Al3Cu2 (space group P-3m1, No. 164), vanadium atom occupying an aluminum lattice site (11-fold site), 1 in 18 by DFT (r2SCAN) → a 4.114 Å, unit-cell parameter c 4.985 Å, mean distance between the dopant and its 11 nearest neighbours 2.717 Å, change in cell volume per atom 0.466 %
NbRb2Cl6 (space group Fm-3m, No. 225), point defect Bi_Nb, 1 in 4 by DFT (r2SCAN) → a 10.20 Å, mean distance between the dopant and its 6 nearest neighbours 2.698 Å, change in cell volume per atom 3.842 %
RhPt3 (space group Pm-3m), Pd substituting for Pt, 8.33% Pd by DFT (r2SCAN) → a 3.904 Å, mean distance between the dopant and its 12 nearest neighbours 2.762 Å, change in cell volume per atom -0.190 %
InNiZrLi (space group F-43m, No. 216), point defect Cu_Ni, 1 in 8 by DFT (r2SCAN) → a 6.329 Å, mean distance between the dopant and its 8 nearest neighbours 2.767 Å, change in cell volume per atom 0.732 %
GaCuY2 (space group P4/mmm, No. 123), point defect Hg_Ga, 1 in 8 by DFT (r2SCAN) → a 3.499 Å, unit-cell parameter c 7.203 Å, mean distance between the dopant and its 14 nearest neighbours 3.305 Å, change in cell volume per atom 0.862 %
GaZnPdSr (space group R3m, No. 160) by DFT (r2SCAN) → a 4.386 Å, unit-cell parameter c 16.41 Å
YSb4Te7 (space group P-3m1, No. 164) by rVV10 → a 4.461 Å, unit-cell parameter c 23.88 Å
Y2RhNiAl (space group Imm2) by DFT (r2SCAN) → a 4.149 Å, b-axis lattice constant 8.398 Å, unit-cell parameter c 5.564 Å, ρ 6.277 g/cm^3, mean NN distance 2.659 Å, shortest nearest-neighbor distance 2.489 Å
chalcopyrite GaCuS2, point defect In_Ga, 1 in 8 by DFT (r2SCAN) → a 5.343 Å, unit-cell parameter c 10.60 Å, mean distance between the dopant and its 4 nearest neighbours 2.458 Å, change in cell volume per atom 1.728 %
SnIn3AgAu3 (space group Pmm2, No. 25) by DFT (r2SCAN) → a 3.684 Å, b-axis lattice constant 4.391 Å, unit-cell parameter c 10.54 Å, ρ 11.32 g/cm^3, mean NN distance 2.799 Å, average distance between Au and its 9 nearest neighbours 2.940 Å
AlB2-type Zn2Sc by DFT (r2SCAN) → a 4.307 Å, unit-cell parameter c 3.193 Å, ρ 5.688 g/cm^3, mean NN distance 2.643 Å, shortest nearest-neighbor distance 2.487 Å
AuPt2Te3 (space group P-3m1, No. 164), point defect S_Te, 1 in 18 by DFT (r2SCAN) → a 7.880 Å, unit-cell parameter c 5.269 Å, mean distance between the dopant and its 4 nearest neighbours 2.646 Å, change in cell volume per atom -0.718 %
Ag3Ni2La (space group P6/mmm, No. 191) by DFT (r2SCAN) → a 5.393 Å, unit-cell parameter c 4.314 Å
GaMo2C MAX phase (space group P63/mmc, No. 194), point defect Pd_Ga, 1 in 8 by DFT (r2SCAN) → a 3.041 Å, unit-cell parameter c 13.23 Å, mean distance between the dopant and its 12 nearest neighbours 2.924 Å, change in cell volume per atom -0.131 %
trigonal Na3InCl6 (space group P-31c) by hybrid DFT (HSE06) → a 6.956 Å, unit-cell parameter c 12.53 Å, ρ 2.508 g/cm^3, mean NN distance 2.612 Å, shortest nearest-neighbor distance 2.530 Å
As2SSe2 (space group P-1, No. 2), point defect Pb_As (next to 3 Se), 1 in 12 by rVV10 → a 3.510 Å, b-axis lattice constant 9.037 Å, unit-cell parameter c 9.350 Å, mean distance between the dopant and its 3 nearest neighbours 2.816 Å, change in cell volume per atom 0.383 %